Crystal  Space group  Case  Method  Result
Ga4TiO8  C2/m  at 6 GPa  r2SCAN  d_max from O to its first coordination shell 2.043 Å; volume change -3.587 %
ScBiO4  Cmmm  at 2 GPa  HSE06  d_max from O to its first coordination shell 2.124 Å; volume change -1.160 %
C6H8O4  P1  +3.6% biaxial strain in the (010) plane  HSE06+D3  d_max from O to its first coordination shell 1.436 Å
M-type LuTaO4  C2/c  +0.5% biaxial strain parallel to (001)  HSE06  d_max from O to its first coordination shell 1.940 Å; strain perpendicular to the (001) plane -0.414 %
beta-WO3  Pbcn  at 4 GPa  HSE06  d_max from O to its first coordination shell 2.005 Å; volume change -6.908 %
C16H6N4O4  P2_1  at 3 GPa  r2SCAN+D3(BJ)  d_max from O to its first coordination shell 1.228 Å; volume change -11.98 %
C8H8N18O8  P-1  -1% biaxial strain parallel to (001)  HSE06+D3  d_max from O to its first coordination shell 1.226 Å; strain perpendicular to the (001) plane 1.757 %
Ca2MnO3  Immm  -  r2SCAN  d_max from O to its first coordination shell 2.409 Å
CaSc2O4  Pnma  -  r2SCAN  d_max from O to its first coordination shell 2.417 Å
GdY3Cu2O8  Amm2  [010] axis strained uniaxially by +2%  PBEsol  d_max from O to its first coordination shell 2.259 Å; mean transverse strain ε_trans -0.398 %
β-Al2TiO5  -  -2.4% biaxial strain parallel to (001)  r2SCAN  d_max from O to its first coordination shell 2.169 Å; strain perpendicular to the (001) plane 2.151 %
Sr3LaRuZnO8  Amm2  -0.8% biaxial strain parallel to (100)  r2SCAN  d_max from O to its first coordination shell 2.365 Å; strain perpendicular to the (100) plane 0.730 %
ordered Ba0.25Ca0.75O  Cmmm  at 3 GPa  HSE06  d_max from O to its first coordination shell 2.590 Å; volume change -2.823 %
C6N6O3  P2_1  +2.25% biaxial strain parallel to (001)  r2SCAN+D3(BJ)  d_max from O to its first coordination shell 1.383 Å
CdSbO2F  P2_1/m  [010] axis strained uniaxially by -1%  HSE06+D3  d_max from O to its first coordination shell 2.115 Å; mean transverse strain ε_trans 0.561 %
Bi2WO6  Aea2  +2% biaxial strain parallel to (100)  HSE06  d_max from O to its first coordination shell 2.846 Å; strain perpendicular to the (100) plane -0.791 %